Relaxed structures from a DFT study of interstitial As in MgZn3Se4 (P-43m)

They can include metastable forms and reference structures, such as a clean host or a free molecule. Learned potentials proposed many of the starting structures, and made any amorphous part.

A periodic cell (AsMg6Se24Zn18, atomic moments summing to 0.6 μB), relaxed in r2SCAN with forces of up to 0.16 eV/Å left:
49
Lattice="-5.7376 -5.7376 5.7376 -5.7376 5.7376 5.7376 -5.7376 0 -11.4751" pbc="T T T"
Se -7.203 -1.444 -10.006
Zn -8.577 0.034 -8.624
Se -9.983 -1.407 -7.219
Se -7.169 1.5 -7.249
Zn -8.59 -2.835 -5.798
Mg -5.626 0.087 -5.815
Zn -8.601 2.838 -5.777
Se -10.025 -4.226 -4.353
Se -7.219 -1.325 -4.419
Se -12.946 -1.456 -4.254
Se -10.012 1.464 -4.297
Zn -5.64 -2.602 -3.146
Zn -11.45 -2.847 -2.892
Zn -8.587 0.036 -2.898
Zn -2.759 0.144 -2.905
Zn -11.586 2.758 -2.926
Zn -14.346 -0.032 -2.825
Zn -5.79 2.924 -2.778
Se -9.962 -1.453 -1.497
Se -4.121 -1.268 -1.489
Se -10.148 4.11 -1.528
Se -12.963 1.416 -1.439
Se -7.222 1.473 -1.449
As -6.382 -3.329 -1.046
Mg -11.438 -0.001 -0.005
Mg -5.726 0.021 0.01
Zn -8.608 2.892 -0.02
Zn -8.666 -2.726 0.15
Se -12.93 -1.507 1.409
Se -9.995 1.5 1.444
Se -4.268 1.494 1.482
Se -7.205 4.224 1.544
Se -10.064 -4.171 1.565
Se -7.236 -1.318 1.594
Zn -14.577 -0.221 2.597
Zn -5.71 -2.794 2.87
Zn -5.749 2.831 2.914
Zn -8.661 0.107 2.976
Se -7.175 -4.154 4.28
Se -10.063 -1.391 4.328
Se -4.287 4.254 4.287
Se -7.227 1.507 4.351
Se -13.74 0.716 4.63
Mg -5.772 -5.717 5.698
Mg -5.75 -0.007 5.742
Zn -8.637 2.945 5.75
Zn -8.64 -2.823 5.753
Mg -11.487 0.028 5.887
Se -9.946 1.497 7.3

A periodic cell (AsMg6Se24Zn18, atomic moments summing to 0.6 μB), relaxed in r2SCAN with forces of up to 0.14 eV/Å left:
49
Lattice="-5.7376 -5.7376 5.7376 -5.7376 5.7376 5.7376 -5.7376 0 -11.4751" pbc="T T T"
Se -7.194 1.476 -7.246
Zn -8.595 -3.021 -5.901
Mg -11.438 0.012 -5.769
Mg -5.719 0.032 -5.777
Zn -8.537 2.904 -5.768
Se -7.164 -1.66 -4.517
Se -9.989 -4.301 -4.327
Se -12.896 -1.477 -4.312
Se -9.97 1.506 -4.33
Se -12.923 4.267 -4.262
Zn -8.629 -0.231 -3.213
Zn -11.451 -2.907 -2.92
Zn -11.421 2.885 -2.879
Zn -5.85 -2.767 -2.768
Zn -2.904 0.116 -2.81
As -6.749 1.148 -2.399
Se -9.975 -1.496 -1.583
Se -12.867 1.403 -1.582
Se -7.218 -4.266 -1.462
Se -15.693 -1.443 -1.479
Se -9.961 4.318 -1.495
Se -4.29 -1.405 -1.425
Se -7.955 1.167 -0.435
Zn -8.543 -2.803 -0.061
Mg -11.3 0.096 -0.066
Mg -5.744 -0.016 0.141
Zn -8.799 3.228 0.363
Se -9.898 -4.233 1.348
Se -12.869 -1.355 1.36
Se -4.252 1.509 1.49
Se -7.209 -1.526 1.572
Se -7.155 4.43 1.609
Se -10.141 1.547 1.692
Zn -11.29 -2.633 2.713
Zn -14.295 0.028 2.816
Zn -5.736 -2.914 2.913
Zn -2.863 -0.009 2.861
Zn -8.585 0.064 2.902
Zn -5.703 2.907 2.89
Se -4.252 -1.49 4.25
Se -7.202 -4.258 4.34
Se -9.969 -1.399 4.31
Se -7.167 1.517 4.277
Zn -8.6 -2.845 5.746
Mg -11.47 0.06 5.749
Zn -8.592 2.89 5.734
Mg -5.73 5.703 5.73
Se -9.979 1.486 7.213
Zn -8.568 -0.039 8.537

A periodic cell (AsMg6Se24Zn18, charge -1), relaxed in r2SCAN with forces of up to 0.15 eV/Å left:
49
Lattice="-5.7376 -5.7376 5.7376 -5.7376 5.7376 5.7376 -5.7376 0 -11.4751" pbc="T T T"
Se -7.227 1.397 -7.248
Mg -5.752 -0.082 -5.825
Zn -8.583 2.886 -5.821
Zn -8.742 -2.69 -5.63
Se -4.26 1.357 -4.359
Se -9.957 1.513 -4.352
Se -9.792 -4.498 -4.327
Se -7.194 -1.434 -4.236
Se -12.657 -0.483 -3.349
Zn -11.382 -3.188 -2.977
Zn -2.895 -0.145 -2.983
Zn -5.72 2.756 -2.976
Zn -8.654 -0.01 -2.904
Zn -11.495 2.852 -2.943
Se -9.939 -1.638 -1.563
Se -9.966 4.232 -1.552
Se -4.318 -1.546 -1.548
Se -7.222 1.433 -1.529
Se -13.022 1.786 -1.328
Mg -11.566 -0.072 -0.359
Zn -8.583 -2.962 -0.054
Mg -5.818 -0.102 -0.077
Zn -8.658 2.78 -0.064
Se -12.817 -1.545 1.326
Se -10.098 1.355 1.324
Se -7.293 -1.503 1.431
Se -4.411 1.347 1.437
Se -7.232 4.139 1.395
Zn -14.162 -0.167 2.807
Zn -8.713 -0.047 2.8
Zn -2.869 -0.037 2.782
Zn -11.496 2.765 2.779
Zn -5.846 -2.809 2.915
Zn -5.827 2.761 2.865
Se -7.273 -4.412 4.123
Se -10.078 -1.552 4.2
Se -4.286 -1.392 4.197
Se -12.891 1.369 4.242
Se -4.381 4.214 4.237
Se -7.313 1.382 4.257
Mg -5.772 -5.721 5.712
Zn -8.789 -3.038 5.664
Mg -11.471 -0.092 5.741
Zn -8.653 2.838 5.705
Mg -5.81 -0.034 5.783
As -6.771 -2.292 6.572
Se -7.228 4.242 7.122
Se -10.167 1.557 7.173
Zn -8.965 0.325 8.849

A periodic cell (AsMg6Se24Zn18, charge -1), relaxed in r2SCAN:
49
Lattice="-5.7376 -5.7376 5.7376 -5.7376 5.7376 5.7376 -5.7376 0 -11.4751" pbc="T T T"
Se -7.22 -1.472 -9.956
Se -7.206 1.454 -7.234
Se -9.919 -1.446 -7.071
Zn -8.593 2.859 -5.762
Zn -8.52 -2.897 -5.68
Mg -5.712 0.015 -5.749
Se -9.996 -4.341 -4.353
Se -7.213 -1.395 -4.268
Se -10.029 1.516 -4.299
Zn -11.531 -2.981 -3.034
Zn -2.852 0.024 -2.917
Zn -8.629 0.064 -2.892
Zn -5.801 -2.763 -2.818
Zn -14.136 -0.162 -2.763
Zn -11.474 2.869 -2.844
Se -10.194 -1.448 -1.752
Se -7.338 -4.229 -1.569
Se -7.193 1.552 -1.557
Se -4.227 -1.4 -1.497
Se -9.988 4.286 -1.493
Se -12.86 1.448 -1.409
Zn -8.859 -2.776 -0.149
Mg -11.315 -0.002 0.017
Mg -5.837 -0.049 -0.008
Zn -8.578 2.886 -0.008
As -8.035 -0.829 1.027
Se -6.257 -2.439 1.163
Se -12.904 -1.454 1.377
Se -7.18 4.325 1.448
Se -10.02 -4.235 1.458
Se -4.336 1.417 1.471
Se -10.082 1.644 1.506
Zn -11.464 -2.788 2.847
Zn -14.319 -0.046 2.789
Zn -5.766 2.865 2.836
Zn -2.897 -0.006 2.871
Zn -8.756 0.072 3.06
Zn -5.43 -3.123 3.22
Se -7.218 1.525 4.311
Se -4.264 4.23 4.258
Se -7.248 -4.3 4.353
Se -10.181 -1.375 4.41
Zn -8.751 -2.872 5.718
Mg -5.767 5.661 5.73
Mg -5.771 0.016 5.752
Zn -8.647 2.898 5.788
Mg -11.569 0.319 5.866
Se -7.223 -1.565 7.11
Se -9.712 1.284 7.332

A periodic cell (AsMg6Se24Zn18, charge -1), relaxed in r2SCAN with forces of up to 0.13 eV/Å left:
49
Lattice="-5.7376 -5.7376 5.7376 -5.7376 5.7376 5.7376 -5.7376 0 -11.4751" pbc="T T T"
Se -7.22 -1.381 -9.973
Zn -8.594 0.035 -8.552
Se -10.007 -1.389 -7.171
Se -7.168 1.531 -7.195
Mg -11.354 0.339 -5.847
Zn -8.609 -2.82 -5.712
Mg -5.75 0.048 -5.707
Zn -8.355 2.988 -5.61
Se -12.734 -1.355 -4.396
Se -9.991 -4.165 -4.171
Se -7.204 -1.418 -4.221
Se -9.851 1.53 -4.152
Zn -5.711 -2.834 -2.882
Zn -2.811 0.028 -2.856
Zn -11.373 3.01 -2.911
Zn -11.438 -2.758 -2.832
Zn -8.608 -0.008 -2.763
Zn -5.662 2.785 -2.68
Se -4.23 -1.436 -1.501
Se -12.838 1.687 -1.496
Se -7.161 -4.19 -1.423
Se -10.023 -1.418 -1.351
Se -7.197 1.428 -1.353
Se -9.979 4.374 -1.444
As -14.87 -0.761 -1.029
Zn -8.607 -2.855 0.046
Mg -17.083 -0.022 0.016
Mg -11.635 0.02 0.003
Mg -5.685 -0.047 0.036
Zn -8.674 2.875 -0.028
Se -10.072 1.467 1.426
Se -4.186 1.464 1.4
Se -7.262 4.316 1.365
Se -9.992 -4.258 1.52
Se -7.194 -1.48 1.502
Se -12.754 -1.44 1.767
Zn -5.995 2.647 2.541
Zn -8.797 -0.136 2.793
Zn -5.677 -2.842 2.91
Zn -14.297 0.085 2.914
Se -7.458 1.316 4.151
Se -7.105 -4.291 4.277
Se -9.975 -1.536 4.391
Se -5.157 3.337 4.594
Mg -11.427 0.046 5.743
Zn -8.54 2.92 5.687
Zn -8.429 -2.842 5.765
Se -9.968 1.558 7.165
Zn -8.419 0.113 8.402

A periodic cell (AsMg6Se24Zn18, charge +3), relaxed in r2SCAN with forces of up to 0.14 eV/Å left:
49
Lattice="-5.7376 -5.7376 5.7376 -5.7376 5.7376 5.7376 -5.7376 0 -11.4751" pbc="T T T"
Zn -8.585 0.039 -8.427
Se -9.962 -1.489 -7.173
Se -7.126 1.491 -7.203
Zn -8.452 -2.831 -5.791
Mg -11.419 0.009 -5.724
Mg -5.688 -0.002 -5.734
Zn -8.453 2.838 -5.651
Se -9.834 -4.254 -4.255
Se -12.868 -1.468 -4.259
Se -7.154 -1.455 -4.269
Se -9.925 1.46 -4.3
Se -12.936 4.204 -4.204
Zn -2.872 -0.038 -3.062
Zn -11.421 -2.863 -2.862
Zn -8.569 -0.021 -2.874
Zn -14.195 0.061 -2.901
Zn -11.239 2.756 -2.765
Se -7.165 -4.254 -1.468
Se -15.565 -1.495 -1.49
Se -9.947 -1.49 -1.499
Se -12.839 1.476 -1.477
Se -7.214 1.501 -1.507
Se -9.942 4.299 -1.459
Se -4.243 -1.44 -1.446
Zn -8.59 -2.885 -0.023
As -16.969 0.01 0.004
Mg -11.374 -0.012 -0.01
Mg -5.919 0.01 -0.002
Mg -2.795 0.013 -0.001
Zn -8.581 2.867 -0.009
Se -7.137 4.258 1.437
Se -9.99 -4.247 1.452
Se -12.838 -1.457 1.466
Se -7.213 -1.51 1.496
Se -9.943 1.483 1.472
Se -4.245 1.462 1.466
Zn -5.56 -2.752 2.74
Zn -11.521 2.778 2.768
Zn -11.437 -2.881 2.876
Zn -14.202 -0.082 2.909
Zn -8.588 -0.002 2.86
Zn -5.782 2.961 2.943
Se -7.204 -4.199 4.197
Se -9.986 -1.449 4.247
Se -7.133 1.441 4.243
Mg -11.438 0.012 5.708
Zn -8.588 2.71 5.68
Zn -8.6 -2.686 5.756
Se -9.953 1.432 7.211

A periodic cell (AsMg12Se48Zn36, charge -1), relaxed in r2SCAN:
97
Lattice="5.7376 11.4751 5.7376 5.7376 5.7376 -11.4751 -5.7376 11.4751 -5.7376" pbc="T T T"
Zn 0.011 14.37 -14.358
Zn 2.863 11.481 -14.338
Zn 2.868 22.96 -14.303
Zn 3.131 16.857 -14.026
Se 4.282 12.872 -12.871
Se 4.273 24.453 -12.932
Se 1.451 15.653 -12.807
Se 4.282 18.677 -12.849
Zn 2.926 8.612 -11.474
Mg 0.021 17.285 -11.498
Mg 5.73 22.973 -11.47
Mg 5.75 11.373 -11.428
Zn 2.895 14.268 -11.405
Mg 5.745 17.181 -11.438
Zn 2.866 20.094 -11.412
As 6.576 7.995 -10.462
Se -1.432 15.776 -10.095
Se 1.418 12.948 -9.998
Se 7.193 12.916 -9.986
Se 4.264 15.733 -9.972
Se 1.461 18.705 -9.967
Se 7.179 18.694 -10.023
Se 4.276 21.505 -9.981
Se 7.204 24.433 -10.002
Se 4.133 10.107 -9.932
Zn -0.02 14.387 -8.657
Zn 2.898 5.791 -8.612
Zn 0.009 8.645 -8.598
Zn -2.874 11.528 -8.6
Zn 5.722 14.318 -8.581
Zn 2.869 17.229 -8.581
Zn 8.571 17.216 -8.637
Zn 5.742 20.092 -8.596
Zn 2.868 22.979 -8.594
Zn 2.746 11.526 -8.547
Zn 5.697 8.758 -8.441
Se -1.521 13.096 -7.266
Se 4.233 7.276 -7.159
Se 4.232 12.951 -7.176
Se 7.19 15.743 -7.205
Se 1.459 15.75 -7.218
Se 4.273 18.697 -7.193
Se 1.469 21.512 -7.194
Se 7.213 21.48 -7.204
Se 4.275 24.44 -7.216
Se 1.337 10.112 -7.133
Se 7.226 10.093 -7.072
Zn 2.815 8.724 -5.762
Mg -5.675 11.523 -5.771
Zn -2.977 14.627 -5.848
Mg 5.732 22.95 -5.757
Zn -2.851 8.629 -5.722
Mg 5.716 11.55 -5.672
Zn 2.823 14.345 -5.723
Zn 8.628 14.391 -5.718
Mg -0.013 17.202 -5.749
Mg 5.736 17.215 -5.72
Zn 2.871 20.102 -5.717
Mg -0.286 11.547 -5.644
Se -3.335 11.921 -4.599
Se 1.531 7.211 -4.357
Se 1.397 12.933 -4.271
Se 4.248 15.738 -4.268
Se 10.042 15.799 -4.27
Se 1.462 18.666 -4.307
Se 7.208 18.709 -4.269
Se 4.264 21.509 -4.271
Se -1.257 9.707 -4.168
Se 4.251 10.048 -4.25
Se 7.215 13 -4.237
Se -1.474 15.78 -4.247
Zn 2.964 5.817 -3.013
Zn 2.816 11.481 -2.865
Zn -0.047 14.329 -2.857
Zn 2.852 17.215 -2.878
Zn 0.012 20.07 -2.901
Zn 5.727 8.655 -2.849
Zn 5.726 14.376 -2.839
Zn 0.158 8.392 -2.749
Se 1.441 4.479 -1.717
Se 4.284 7.217 -1.48
Se 4.235 12.957 -1.476
Se 1.432 15.76 -1.484
Se 7.211 15.782 -1.481
Se 4.258 18.685 -1.502
Se 1.474 21.442 -1.546
Se 1.482 9.977 -1.426
Zn 2.873 8.571 0.027
Mg 5.707 11.489 0
Zn 2.831 14.364 -0.016
Zn 8.596 14.362 -0.025
Mg 5.725 17.236 -0.017
Se 7.189 12.969 1.435
Se 4.232 15.769 1.427
Se 4.253 9.993 1.458
Zn 5.711 14.37 2.833
Se 4.225 12.927 4.183

A periodic cell (AsMg12Se48Zn36, charge +1), relaxed in r2SCAN:
97
Lattice="5.7376 11.4751 5.7376 5.7376 5.7376 -11.4751 -5.7376 11.4751 -5.7376" pbc="T T T"
Mg 0.037 17.222 -17.173
Se 1.38 19.027 -15.804
Zn 2.83 16.004 -14.293
Se 4.269 12.877 -12.899
Se 4.276 24.452 -12.926
Se 4.353 19.041 -12.838
Se 1.254 15.381 -12.738
Zn 2.864 8.593 -11.457
Mg -0.007 17.221 -11.471
Mg 5.707 17.223 -11.501
Mg 5.696 22.916 -11.494
Mg 5.746 11.449 -11.418
Zn 2.894 14.169 -11.325
Zn 2.734 20.228 -11.344
Se 4.212 10.032 -9.972
Se 7.195 12.97 -10
Se -1.442 15.713 -10.006
Se 4.257 15.743 -10.029
Se 1.456 18.667 -9.995
Se 4.255 21.506 -9.953
Se 7.162 24.352 -10.01
Se 1.436 12.852 -9.913
Zn 0.027 8.645 -8.591
Zn 0.002 14.33 -8.574
Zn 5.747 14.375 -8.594
Zn 2.883 17.2 -8.594
Zn 8.605 17.247 -8.597
Zn 5.731 20.073 -8.591
Zn 2.791 22.935 -8.586
Zn 8.596 22.914 -8.594
Zn 5.58 25.64 -8.642
Zn 5.621 8.754 -8.463
Zn 2.83 11.446 -8.5
Se 4.26 7.2 -7.196
Se 7.188 10.104 -7.174
Se -1.509 12.947 -7.193
Se 4.267 12.969 -7.213
Se 1.462 15.758 -7.203
Se 7.214 15.771 -7.203
Se 4.266 18.675 -7.2
Se 10.033 18.687 -7.174
Se 1.431 21.457 -7.195
Se 7.203 21.461 -7.193
Se 4.176 24.335 -7.162
Se 1.402 10.043 -7.112
Zn -2.831 14.538 -5.88
Mg 0.022 17.275 -5.754
Zn 2.852 8.625 -5.735
Mg 5.7 11.538 -5.699
Zn 2.854 14.331 -5.749
Zn 8.599 14.365 -5.736
Mg 5.746 17.226 -5.728
Zn 2.872 20.085 -5.743
Mg 5.725 22.922 -5.724
Mg -0.13 11.508 -5.601
Se -1.303 9.501 -4.446
Se 1.56 7.116 -4.301
Se 4.257 10.015 -4.265
Se 7.207 12.968 -4.261
Se 4.283 15.712 -4.311
Se 10.027 15.749 -4.257
Se -1.457 15.834 -4.285
Se 1.474 18.711 -4.264
Se 4.257 21.475 -4.252
Se 1.464 12.962 -4.237
Se 7.21 18.686 -4.249
As -2.239 12.395 -3.474
Zn 2.918 17.213 -2.962
Zn 2.954 5.733 -2.884
Zn 5.712 8.602 -2.867
Zn 2.861 11.466 -2.86
Zn 5.723 14.34 -2.861
Zn 0.148 14.55 -2.912
Zn 8.594 17.2 -2.867
Zn -0.008 20.1 -2.868
Zn 2.853 22.945 -2.873
Zn 0.148 8.383 -2.804
Se 4.321 18.605 -1.562
Se 1.435 4.356 -1.548
Se 4.255 7.238 -1.456
Se 1.434 9.998 -1.477
Se 4.263 12.934 -1.467
Se 7.205 15.73 -1.468
Se 1.567 15.836 -1.45
Se 1.473 21.474 -1.438
Zn 2.793 19.853 -0.163
Zn 2.864 8.636 0.024
Mg 5.73 11.474 0.006
Zn 2.881 14.336 -0.005
Zn 8.58 14.342 0.02
Mg 5.737 17.187 0
Se 1.446 12.951 1.447
Se 4.258 10.03 1.486
Se 7.189 12.936 1.48
Se 4.26 15.736 1.474
Zn 2.879 5.804 2.871
Zn 5.73 14.343 2.86

A periodic cell (AsMg12Se48Zn36, charge +3), relaxed in r2SCAN:
97
Lattice="5.7376 11.4751 5.7376 5.7376 5.7376 -11.4751 -5.7376 11.4751 -5.7376" pbc="T T T"
Se 1.459 18.663 -15.738
Zn 0.135 14.268 -14.282
Zn 2.914 17.059 -14.27
Se 4.213 18.679 -12.977
Se 4.273 12.944 -12.93
Se 1.462 15.72 -12.878
Mg 5.725 11.488 -11.457
Mg 5.682 17.203 -11.513
Mg 5.732 22.931 -11.456
Zn 2.707 8.713 -11.417
Zn 2.896 14.309 -11.425
Zn -2.837 14.351 -11.443
Mg -0.016 17.2 -11.428
Zn 2.85 20.038 -11.439
As 4.866 6.76 -10.442
Se 7.15 18.727 -10.053
Se 4.262 10.005 -9.987
Se 1.46 12.918 -10.005
Se 7.205 12.948 -9.987
Se -1.475 15.735 -9.967
Se 4.267 15.748 -9.989
Se 1.451 18.669 -9.982
Se 4.252 21.47 -10.012
Zn 8.37 17.137 -8.82
Zn -0.056 8.622 -8.568
Zn 2.823 11.477 -8.571
Zn -0.002 14.308 -8.597
Zn 5.677 14.293 -8.632
Zn 2.834 17.187 -8.592
Zn 5.682 20.083 -8.59
Zn 2.883 22.897 -8.565
Zn 2.718 5.767 -8.482
Zn 5.756 8.738 -8.454
Se 4.27 7.2 -7.186
Se 1.448 9.99 -7.194
Se -1.479 12.903 -7.205
Se 4.255 12.928 -7.191
Se 1.455 15.704 -7.207
Se 7.208 15.73 -7.191
Se 4.267 18.653 -7.221
Se 1.45 21.47 -7.186
Se 7.166 21.499 -7.228
Se 4.26 24.45 -7.237
Se 7.256 10.069 -7.138
Se 10.055 18.612 -7.13
Zn 8.419 14.135 -5.768
Zn -2.834 14.381 -5.848
Mg -0.054 17.136 -5.772
Zn 2.894 20.078 -5.775
Zn 2.831 8.613 -5.713
Mg -0.005 11.462 -5.716
Mg 5.688 11.467 -5.699
Zn 2.84 14.324 -5.727
Mg 5.697 17.209 -5.715
Mg 5.7 22.965 -5.732
Se 1.549 18.544 -4.384
Se 1.453 7.194 -4.267
Se -1.475 9.968 -4.28
Se 4.25 9.981 -4.25
Se 1.462 12.925 -4.258
Se -1.51 15.698 -4.253
Se 4.269 15.704 -4.268
Se 10.061 15.796 -4.319
Se 4.241 21.473 -4.266
Se 7.173 12.905 -4.191
Se 7.159 18.677 -4.248
Zn 0.314 19.958 -2.983
Zn 0.118 2.893 -2.905
Zn 2.871 5.765 -2.873
Zn 0.011 8.59 -2.86
Zn 5.725 8.594 -2.856
Zn 2.854 11.456 -2.866
Zn 0.004 14.312 -2.874
Zn 2.892 17.155 -2.852
Zn 2.848 22.931 -2.863
Zn -2.835 5.738 -2.844
Zn 5.683 14.343 -2.828
Se 1.457 4.3 -1.461
Se 4.249 12.916 -1.454
Se 1.441 15.735 -1.471
Se -1.412 18.749 -1.485
Se 4.244 18.655 -1.456
Se 4.261 7.211 -1.444
Se 1.464 10.004 -1.448
Se 7.168 15.709 -1.419
Se 1.43 21.484 -1.441
Zn 2.842 8.585 -0.002
Mg 5.732 11.477 0.008
Zn 2.876 14.359 -0.037
Mg 5.695 17.196 0.047
Zn 2.85 20.056 0.001
Se 7.223 12.92 1.462
Se 4.255 15.683 1.521
Se 1.486 18.643 1.464
Se 4.312 9.98 1.557
Zn 2.867 5.744 2.837
Mg 4.617 10.191 4.446

A periodic cell (AsMg12Se48Zn36, atomic moments summing to 0.5 μB), relaxed in r2SCAN:
97
Lattice="5.7376 11.4751 5.7376 5.7376 5.7376 -11.4751 -5.7376 11.4751 -5.7376" pbc="T T T"
Zn 3.098 16.842 -14.024
Se 4.251 24.433 -12.952
Se 4.249 12.918 -12.92
Se 4.268 18.665 -12.899
Se 1.431 15.637 -12.809
Zn 2.868 8.662 -11.46
Mg 5.729 11.467 -11.467
Mg 0.007 17.267 -11.493
Zn 2.838 20.081 -11.451
Zn 2.88 14.27 -11.393
Mg 5.754 17.213 -11.432
As 6.748 8.128 -10.356
Se -1.456 15.777 -10.077
Se 4.132 10.155 -9.965
Se 1.395 12.948 -10.006
Se 7.194 12.955 -10.007
Se 4.261 15.745 -9.99
Se 1.444 18.704 -9.988
Se 4.262 21.493 -10.021
Zn -0.028 14.388 -8.653
Zn -0.015 8.651 -8.618
Zn 8.576 11.489 -8.599
Zn 5.736 14.357 -8.592
Zn 2.854 17.223 -8.606
Zn 5.724 20.092 -8.618
Zn 2.859 22.964 -8.625
Zn 5.731 25.834 -8.623
Zn 2.753 11.569 -8.549
Zn 5.525 8.781 -8.422
Se -1.514 13.039 -7.27
Se 4.191 7.226 -7.163
Se 1.367 10.088 -7.178
Se 4.24 12.982 -7.189
Se 1.446 15.754 -7.228
Se 7.21 15.777 -7.211
Se 4.258 18.695 -7.22
Se 1.457 21.518 -7.21
Se 7.198 21.492 -7.233
Se 4.258 24.431 -7.234
Se 7.185 10.061 -7.135
Zn -2.881 14.672 -6.009
Zn 2.814 8.713 -5.764
Mg -0.015 17.217 -5.761
Zn 2.852 20.095 -5.756
Mg 5.719 22.951 -5.774
Mg -0.171 11.524 -5.691
Mg 5.704 11.539 -5.697
Zn 2.822 14.361 -5.732
Zn 8.598 14.368 -5.743
Mg 5.721 17.233 -5.743
Se -3.523 11.893 -4.604
Se 1.492 7.242 -4.363
Se 4.241 10.041 -4.266
Se 1.417 12.939 -4.281
Se 7.202 12.983 -4.261
Se -1.49 15.773 -4.277
Se 4.243 15.757 -4.286
Se 10.004 15.773 -4.275
Se 1.466 18.666 -4.318
Se 7.188 18.719 -4.286
Se 4.25 21.503 -4.299
Se -1.299 9.778 -4.211
Zn 2.955 5.864 -3.029
Zn 5.724 8.658 -2.859
Zn 2.83 11.489 -2.872
Zn -0.04 14.326 -2.883
Zn 5.708 14.37 -2.879
Zn 2.845 17.215 -2.885
Zn 8.584 17.247 -2.906
Zn -0.018 20.037 -2.932
Zn 2.843 22.977 -2.903
Zn 0.124 8.459 -2.778
Se 1.428 4.515 -1.725
Se 1.477 21.399 -1.58
Se 4.274 7.241 -1.479
Se 4.237 12.962 -1.486
Se 1.425 15.75 -1.496
Se 7.191 15.769 -1.501
Se 4.265 18.678 -1.514
Se 1.472 10.008 -1.445
Mg 0.007 22.861 -0.09
Zn 2.876 8.624 0.015
Mg 5.708 11.501 -0.013
Zn 2.841 14.37 -0.03
Zn 8.598 14.369 -0.041
Mg -0.014 17.23 -0.013
Mg 5.726 17.23 -0.026
Zn 2.887 20.065 -0.017
Se 7.191 12.976 1.429
Se 4.232 15.774 1.426
Se 4.259 10.029 1.473
Se 1.477 12.968 1.472
Se 1.453 18.704 1.452
Zn 5.729 14.393 2.809
Zn 2.852 17.231 2.847
Zn 2.887 11.523 2.883
Se 4.298 12.998 4.275

A periodic cell (AsMg12Se48Zn36, charge +2, atomic moments summing to 0.6 μB), relaxed in r2SCAN:
97
Lattice="5.7376 11.4751 5.7376 5.7376 5.7376 -11.4751 -5.7376 11.4751 -5.7376" pbc="T T T"
Se 1.378 18.946 -15.749
Se 4.26 12.927 -12.918
Se 4.27 24.462 -12.918
Se 1.328 15.526 -12.786
Se 4.287 18.972 -12.838
Mg 5.74 17.199 -11.464
Mg 5.701 22.964 -11.466
Mg 5.739 11.485 -11.429
Mg -0.016 17.276 -11.435
Zn 2.905 14.228 -11.326
Zn 2.717 20.272 -11.316
Se 4.233 10.028 -9.994
Se 7.186 12.99 -9.995
Se -1.426 15.719 -10.008
Se 4.243 15.777 -9.995
Se 1.445 18.715 -9.967
Se 7.189 18.705 -10.013
Se 4.273 21.523 -9.952
Se 7.192 24.398 -9.99
Se 1.442 12.886 -9.943
Zn 0.029 8.638 -8.613
Zn 8.596 11.571 -8.587
Zn 0.023 14.349 -8.579
Zn 5.739 14.392 -8.581
Zn 2.855 17.245 -8.57
Zn 8.599 17.245 -8.581
Zn 5.725 20.073 -8.581
Zn 8.593 22.92 -8.588
Zn 2.823 22.96 -8.575
Zn 5.612 25.699 -8.622
Zn 2.865 11.474 -8.544
Zn 5.605 8.777 -8.438
Se 4.252 7.214 -7.183
Se 1.469 10.007 -7.167
Se 7.178 10.118 -7.168
Se -1.492 12.957 -7.188
Se 4.26 12.975 -7.208
Se 1.456 15.762 -7.188
Se 7.21 15.777 -7.186
Se 4.256 18.7 -7.182
Se 10.034 18.696 -7.172
Se 1.456 21.493 -7.178
Se 7.203 21.471 -7.194
Se 4.227 24.371 -7.156
Zn -2.827 14.543 -5.885
Zn 2.861 2.873 -5.717
Zn 2.878 8.636 -5.701
Mg 0.012 11.509 -5.733
Mg 5.707 11.565 -5.678
Zn 2.865 14.354 -5.748
Zn 8.607 14.385 -5.716
Mg 5.721 17.221 -5.722
Mg 0.02 17.284 -5.746
Zn 2.863 20.105 -5.716
Zn 8.591 20.069 -5.726
Mg 5.741 22.925 -5.725
Se -1.245 9.571 -4.492
Se 1.546 7.133 -4.299
Se 4.263 10.04 -4.251
Se 4.272 15.721 -4.274
Se -1.473 15.833 -4.264
Se 7.206 18.687 -4.259
Se 1.457 12.971 -4.24
Se 7.221 12.99 -4.236
Se 10.024 15.767 -4.229
Se 1.472 18.715 -4.247
Se 4.272 21.489 -4.246
As -2.156 12.529 -3.56
Zn 2.951 5.73 -2.883
Zn -2.822 10.215 -2.897
Zn 2.883 11.508 -2.85
Zn 0.156 14.562 -2.908
Zn 2.898 17.217 -2.932
Zn 8.576 17.223 -2.855
Zn -0.018 20.102 -2.871
Zn 2.869 22.957 -2.883
Zn 0.181 8.412 -2.78
Zn 5.711 8.652 -2.824
Zn 5.739 14.364 -2.835
Se 1.432 4.35 -1.531
Se 4.248 7.242 -1.454
Se 1.457 10.023 -1.478
Se 4.329 18.617 -1.543
Se 1.49 21.48 -1.456
Se 4.266 12.965 -1.449
Se 7.222 15.745 -1.45
Se 1.535 15.84 -1.419
Zn 2.787 19.868 -0.182
Zn 2.866 8.645 0.029
Mg 5.73 11.489 0.016
Zn 2.885 14.359 0.018
Mg 5.738 17.185 0.007
Mg 0.01 22.917 0.002
Se 4.258 10.039 1.492
Se 7.206 12.953 1.483
Se 4.265 15.754 1.487
Zn 5.73 14.338 2.856
